one W atom on unsupported perfect graphene; HSE06+rVV10 on r2SCAN+rVV10 geometries (remark: not checked against measurements; assumes that the spin changes freely); permeation barrier across the sheet, referenced to the landing site: 6.17 eV
hexagonal titanium diboride (TiB2) in P6/mmm, Ag diffusing by the vacancy mechanism, substitutional on the Ti site, paired with V_Ti; optB86b-vdW on r2SCAN geometries (remark: the same calculation in r2SCAN missed its lab check; may not be converged with the cell's size); activation energy of diffusion at a fixed vacancy concentration: 5.01 eV
(001)Si/SiO2 structure (model no. 2), Si atom (bonded to 1 H at 1.50 Å, 1 O at 1.74 Å and 3 Si at 2.39 to 2.50 Å; bonded to the added H; 0.8 Å into the Si from the interface) at interstitial H (charge -1; at the interface) in a stack; PBEsol ΔSCF on HSE06 geometries (remark: atoms' shifts narrowly missed their lab check; one small model of the interface; the frozen core made Si's shifts 12% too large in test molecules); BE(Si 2p) − mean BE(Si 2p inside defect-free Si): 0.11 eV; Si 2p initial-state shift with respect to the average binding energy in the interior of the silicon without the defect: -0.21 eV; ΔBE(Si 2p), final-state term, w.r.t. mean line inside defect-free Si: 0.32 eV
aqueous cleavage of the Al-O bond of [Al(OH)3-OSi(OH)3]⁻ (a cluster model of a silicate of Al) by F⁻, 3 additional explicit water molecules, 1 M etchant, pathway in which the metal first binds the incoming group; PBE0-D3(BJ)/SMD//B3LYP-D4 (remark: this method missed its lab check; continuum solvation is poor at so high a charge; includes the metal's uptake of water; the metal may hold too few waters; forms with a further bridge, which can be much lower, were left out); Gibbs free energy of association of the separated reactants into the reactant complex at 25 °C: 16.4 kJ mol⁻¹; Gibbs free energy change at 25 °C from the separated reactants to transition state 1 (Al-F bond-forming step): 39.2 kJ mol⁻¹; ΔG(separated reactants → intermediate) at 25 °C, with the bond still intact and a new ligand other than water on the metal: 19.3 kJ mol⁻¹; ΔG_TS2 relative to the free reactants (Al-O breaking, T = 25 °C): 52.2 kJ mol⁻¹; relative Gibbs energy of the post-reaction complex (25 °C, separated reactants as zero): 31.1 kJ mol⁻¹
Pt5AgSi in P4/mmm; r2SCAN + Boltzmann transport (remark: this method missed its lab check); phonon-limited electrical resistivity along a at 295 K: 12.5 micro-ohm cm; electron-phonon resistivity at 295 K along [001]: 14.9 micro-ohm cm; orientationally averaged phonon-limited resistivity at 295 K: 13.2 micro-ohm cm
isolated fluorine adatom on an unsupported 2H-MoS2 monolayer; dielectric-dependent range-separated hybrid r2SCAN (remark: such values missed their lab check); E(+/0) - E_VBM: 1.09 eV; E_CBM - E(+/0): 1.66 eV; defect level ε(+1/0) with respect to the vacuum level: -5.56 eV; E(0/-) - E_VBM: 1.70 eV; E_CBM - E(0/-): 1.05 eV; defect level ε(0/-1) with respect to the vacuum level: -4.96 eV
amorphous mixed oxide of indium, gallium and zinc in the atomic proportions 3:2:1, O atom (bonded to 2 In, 1 Ga and 1 Zn; 4.00 Å from the defect) at interstitial H (charge -1; as H on metal; nearest metals Ga at 1.8 Å, In at 2.0 Å, Zn at 2.4 Å, In at 2.5 Å and Ga at 2.8 Å); HSE06 on r2SCAN geometries (remark: such values missed their lab check; a learned potential made the glass; usually not the lowest form at this charge; includes a lasting rearrangement of the glass); C_Q (e²qQ/h) of ¹⁷O: 1.93 MHz
free pair of neutral bromine and rhodium atoms, energetically lowest electronic state obtained; scalar-relativistic r2SCAN; highest occupied molecular orbital energy at a separation of 0.3 Å: -5.03 eV; highest occupied molecular orbital energy at a separation of 0.45 Å: -5.91 eV; highest occupied molecular orbital energy at a separation of 0.5 Å: -6.73 eV; highest occupied molecular orbital energy at a separation of 0.6 Å: -5.91 eV; highest occupied molecular orbital energy at a separation of 0.7 Å: -6.18 eV; highest occupied molecular orbital energy at a separation of 0.8 Å: -6.41 eV
4H-SiC(0001), with one OH on each top Si atom, tetrakis(dimethylamido)hafnium adsorbed, 0.98 nm² cell, gas at 10 Pa; transition-state theory on optB88-vdW//r2SCAN+rVV10 (remark: not checked against measurements; on the hexagonally stacked one of this polytype's two terraces); log10 of the equilibrium fractional coverage by the intact molecule at 250 °C, ignoring reactions: -8.5
α-aluminium oxide, C-for-Al substitution; HSE06 (remark: the host's gap may be too narrow; this method missed its lab check); E(+/0) - E_VBM: 4.75 eV; E_CBM - E(+/0): 3.36 eV; E(0/2-) - E_VBM: 5.62 eV; E_CBM - E(0/2-): 2.49 eV
amorphous In-Ga-Zn oxide (In:Ga:Zn = 1:2:1), O atom (bonded to 1 In, 1 Ga and 1 Zn; 3.61 Å from the defect) at an O vacancy holding two H (charge 0; as two H on metals; the missing O was bonded to 3 In; nearest metals In at 2.1 Å, In at 2.1 Å, In at 2.1 Å, Ga at 3.2 Å and Zn at 3.7 Å); r2SCAN (remark: not checked against measurements; a learned potential made the glass; with the core hole its sign may differ); initial-state O 1s core-level shift (CLS) from the mean O binding energy in the defect-free film: -0.09 eV; change in the atom's initial-state O 1s binding energy on introducing the defect: -0.18 eV
dissociation of gaseous C5F10O into (CF3)2CFCO and CF3, parent molecule: perfluoro(3-methyl-2-butanone); r2SCAN-D4//ωB97X-D3(BJ) (remark: not checked against measurements); bond dissociation energy at 0 K: 3.19 eV
gas-phase dissociative electron attachment e⁻ + TiCl3(NHtBu) → TiCl2(NHtBu) + Cl⁻; r2SCAN-D4//ωB97X-D3(BJ) (remark: not checked against measurements); thermodynamic threshold energy at 0 K: 0.78 eV
fragmentation of a C6 chain adsorbed on Si-terminated CoSi2(111) into surface-bound CCCC and C2, chain-C6: a chain of bare carbon atoms; harmonic transition-state theory on rev-vdW-DF2 (remark: this method missed its lab check on barriers; the surface itself rearranges); log10 of the rate constant of the forward reaction in s⁻¹ at 200 °C: 2.2; log10 of the rate constant of the forward reaction in s⁻¹ at 300 °C: 4.2; log10 of the rate constant of the forward reaction in s⁻¹ at 400 °C: 5.7; common logarithm of the rate constant of the back reaction in s⁻¹ per site, at 300 °C and unit coverages: 7.2
La-doped polar orthorhombic Hf0.5Zr0.5O2 (Pca2₁) with La on 6.25% of cation sites and charge-compensating vacancies on 1.56% of O sites, (111) thin film, in-plane biaxial strain -2%, one Hf15Zr15La2O63 quasirandom supercell, homogeneous ferroelectric switching along the Pbcm path in which O²⁻ penetrates the cation planes; r2SCAN+rVV10 (remark: not checked against measurements); polarization switching barrier: 123.7 meV per formula unit; energy of the switched state relative to the initial state, with the dopant sites unchanged: 10.7 meV per formula unit; spontaneous polarization Ps (half the switched charge along c): 63.1 μC/cm2; spontaneous polarization Ps perpendicular to the film plane: 37.6 μC/cm2
a free-standing (011) film of 8 cation layers cut from monoclinic (P21/c) ZrO2, at -1.5% biaxial strain, bare; one-shot HSE06 on r2SCAN+rVV10 orbitals and geometries (remark: not checked against measurements); surface energy (mean of both faces, relative to the equally strained crystal): 1.50 J m⁻²; E − E_bulk(monoclinic P21/c, unstrained): 450.0 meV per cation; E_bulk(parent crystal, same strain) − E_bulk(monoclinic P21/c, unstrained): 18.7 meV per cation
hydrogenated amorphous silicon carbide (SiC:H) with 42% H (modelled as Si40C44H60), reaction Si-C + NH3 → Si-NH2 + H-C of one molecule with one Si-C bond, at one 1.91 Å bond picked as typical, with the attacked Si bonded to 4 C, and the leaving C to 1 H and 3 Si at angles of 107°, 111° and 115° to the bond; r2SCAN+rVV10 (remark: this method missed its lab check on reaction energies; the glass is a bond-switching model; other bonds change too); energy change on reaction, starting from the free gas and the gas-free glass (negative when favoured): 2.45 eV
phenol adsorbed on bare cubic TaN(100), distorted, molecular adsorption, coverage 0.65 nm⁻²; r2SCAN+rVV10 (remark: this method missed its lab check; the thin slab distorts; the surface is metastable, as it has a lower form); energy of adsorption, negative when adsorption is favorable: -2.19 eV
Sr-doped polar orthorhombic HfO2 (Pca2₁) with Sr on 3.12% of cation sites and charge-compensating vacancies on 1.56% of O sites, one Hf31SrO63 quasi-random supercell as a single-domain (111) film, equibiaxial strain of +1%, Voigt axes set with 1 on the long axis and 3 on the polarization vector counted from the fluorite structure; PBEsol (remark: not checked against measurements); stiffness coefficient C11: 341 GPa; stiffness coefficient C22: 367 GPa; stiffness coefficient C33: 367 GPa; stiffness coefficient C23: 118 GPa; stiffness coefficient C13: 102 GPa; stiffness coefficient C12: 130 GPa
regular Hf–O bond near the interface between amorphous In2O3 and amorphous HfO2 on top of it, 2.0 Å into the amorphous HfO2 from interface 1, total charge 0, reaction: among the atoms of Hf-O + HF, a step that breaks In-O, In-O, In-O, In-O, In-O, Hf-O, Hf-O, Hf-F, Hf-O, Hf-O and Hf-F and forms In-O, In-O, In-O, In-O, Hf-O, Hf-O, Hf-F, Hf-F, Hf-O and Hf-O; HSE06 (remark: one path at one site in one model; a more direct path may be much lower; may include a change elsewhere in the stack; not checked against measurements); relative energy of the transition state (zero: separated neutral site and HF gas molecule): 0.56 eV
gas-phase dissociative ionization e⁻ + ZrCp2Me2 → ZrCp2Me⁺ + CH3 + 2 e⁻; B2GP-PLYP-D3(BJ)//ωB97X-D3(BJ) (remark: not checked against measurements); thermodynamic threshold energy at 0 K: 8.29 eV
decomposition of chemisorbed or physisorbed AlHBr2 to surface-bound AlHBr and Br on Al/Sc-terminated Al3Sc(111); rev-vdW-DF2 (remark: the saddle has no imaginary mode on a rigid slab; the saddle is mainly another motion than the bond's breaking); transition-state Al–Br bond length for the bond being broken: 2.48 angstrom; q_ads(TS), net Bader charge: -0.77 e; ZPE(TS) − ZPE(reactant state): 0.01 eV
zinc(II) oxide (ZnO), Ni-for-Zn substitution, charge +1, spin 3/2, about C3v symmetry, nucleus: Ni with 4 O at 1.86 to 1.87 Å, part of the defect and with the most spin; r2SCAN on HSE06 geometries (remark: transition-metal guests' couplings missed their lab check; the orbital term is left out, and may be large); ⁶¹Ni anisotropic hyperfine interaction constant b (A∥ = a + 2b): 1.24 MHz
the gas-phase dissociative electron attachment e⁻ + SiFClBr2 → SiClBr2 + F⁻; CCSD(T)//ωB97X-D3(BJ) (remark: not checked against measurements); thermodynamic threshold energy at 0 K: 3.18 eV